w-AlN, C-Zn pair (C$_{\mathrm{N}}$–Zn$_{\mathrm{Al}}$), charge -1, spin 1/2, about C3v symmetry, nucleus: Al with 3 N at 1.89 to 1.92 Å and 1 C at 1.91 Å, 1.91 Å from the atom with the most spin, mean of 3 alike by HSE06 (remark: the isotropic part lacks core polarization) => ²⁷Al principal hyperfine constant A$_{ii}$ (smallest in magnitude) -22.0 MHz, intermediate-magnitude principal value of the ²⁷Al hyperfine tensor -27.3 MHz, ²⁷Al principal hyperfine constant A$_{ii}$ (largest in magnitude) -27.9 MHz